MnFeCoNi9 [Amm2] / DFT-PBEsol / net magnetization 1.13 Bohr magnetons per atom
monoclinic SrFeTaO₅ [#15] / PBE+U / net magnetization 0.00 Bohr magnetons per atom